First-principles data

compound, symmetry, case, method, remark, result
Mg2HfZrO6, Fm-3m, -, DFT-PBEsol, -, enthalpy of formation -2.66 eV per atom
AuTlTe2, I-4m2, "-2.25% biaxial strain in the (001) plane, other dimensions held", MACE-MPA-0 (machine-learned potential), -, frequency of the lowest Γ-point optical mode (negative values denote imaginary frequencies) 29.86 cm⁻¹
SnSiO4, Cmmm, -, DFT-PBEsol, -, Debye temperature derived from elastic moduli 721.7 K
SnGeO2, -, freestanding sheet, HSEsol, -, calculated VBM–CBM gap 3.83 eV
MoCo2B4, Immm, -3% biaxial strain in the (010) plane, vdW-DF-cx, -, density of states within about 0.2 eV of the Fermi energy 0.258 states/eV per atom; energy relative to the unstrained structure 31.20 meV per atom; average in-plane stress (σ_xx + σ_yy)/2 (tensile > 0) -21.54 GPa
BC2N, Pmm2, -0.75% biaxial strain in the (100) plane, DFT-PBE, without LO-TO splitting, highest phonon wavenumber at q = 0 (without LO–TO splitting) 1232 cm⁻¹
W4MoN5, P-6m2, +1.6% biaxial strain in the (0001) plane, DFT-PBEsol, -, atomic volume 10.3 Å³/atom
MnSnO3, R3c, -, DFT-PBE, doubtful, density of states within about 0.2 eV of the Fermi energy 0.137 states/eV per atom
Pb2SnNbO6, P4/mmm, -, SevenNet-l3i5 (machine-learned potential), -, atomic volume 14.1 Å³/atom
TaNbN2, Imm2, -, PET-OMat-S (machine-learned potential), -, "Voigt–Reuss–Hill shear modulus 214.8 GPa; Hill Young's modulus E_H 529.7 GPa; Poisson's ratio ν_H in the Hill approximation 0.233; longitudinal wave speed c_L in a polycrystal 7.370 km/s; speed of sound (shear waves, polycrystal) 4.348 km/s; Debye temperature derived from elastic moduli 644.4 K"
CaTiCd4Sb4, P2/m, +2.4% uniaxial strain along [010], PET-OMat-S (machine-learned potential), -, atomic volume 27.6 Å³/atom
NaAgSe, P4/nmm, -, rev-vdW-DF2, -, calculated VBM–CBM gap 0.22 eV